Formula	Symmetry	Theory	Formation energy per atom [eV/atom]
NaMnSn2S6	P312	DFT-PBE	-0.60
La2InSe4Cl	C2/m	r²SCAN+rVV10	-1.89